Simulation summary

Compound & System & Functional & d(W–Cl) for the bond broken by the reaction [angstrom] & W-Cl Mayer bond order (bond broken by the reaction) & d(B–H) for the bond broken by the reaction [angstrom] & B-H Mayer bond order (bond broken by the reaction) & W–H distance (bond formed in the reaction) [angstrom] & Bond order (Mayer) of the W–H bond formed on going from reactants to products \\
\hline
reactant adduct in the vapor-phase ligand-exchange step WH3(O)Cl + BH3 → WH4(O) + BH2Cl & S = 0 & ωB97X-V & 2.32 & 1.05 & 1.26 & 0.72 & 2.08 & 0.22 \\